{"compound": "Ca2Ag3RuO6", "space_group": "C2/m", "method": "DFT (r2SCAN)", "hole effective mass along [010] [m_e]": 3.2, "effective hole mass along a direction tilted 8° from the normal to the b–c plane [m_e]": 3.2, "hole mass 8° off the c-axis [m_e]": 5.4}
{"compound": "La₅Cu₄Ag", "space_group": "P4/mmm", "method": "DFT (r2SCAN)", "unscreened plasma frequency [eV]": 4.89, "rms Fermi velocity ⟨v_F²⟩^(1/2) [×10⁵ m/s]": 5.67, "product of electrical resistivity ρ and carrier mean free path λ [×10⁻¹⁶ Ω m²]": 12.1, "lowest free-carrier plasma energy [eV]": 4.29, "largest principal value of ω_p [eV]": 5.16, "resistivity scaling figure of merit ρλ for the best axis [×10⁻¹⁶ Ω m²]": 10.9}
{"compound": "Sc₄Pt₃", "space_group": "R3̄", "method": "DFT (r2SCAN)", "DOS at E_F with SOC [per eV per atom]": 0.65, "atomisation energy per atom including spin-orbit effects [eV atom⁻¹]": 5.63}
{"compound": "LiCe₂O₂S₂", "space_group": "C2/m", "method": "DFT (r2SCAN)", "average net Bader charge per Li atom [e]": 0.90, "average net Bader charge per Ce atom [e]": 2.11, "average net Bader charge per O atom [e]": -1.29, "average net Bader charge per S atom [e]": -1.27}